DFT results

1. Cu3Se2 (space group R32, no. 155): DFT-HSE06 ΔEf -0.19 eV per atom; vs expt.: Cu3Se2 (P-421m): formation enthalpy -96.8 kJ/mol (298.15 K, mean of direct synthesis calorimetry and electrochemical cell results)